{"formula": "Cd3Zn2S4Te", "sg": "Imm2", "case": "neutral Zn-on-Cd antisite (site 1 of 3), 30-atom cell, from the pure elements", "xc": "hybrid DFT (HSE06)", "ΔE_f [eV]": -0.22}
{"formula": "ScZr2N3", "case": "(10-10) film, about 11 Å thick ({211} on the underlying cubic axes), with P for the outermost N", "xc": "BEEF-vdW", "work function [eV]": 4.42}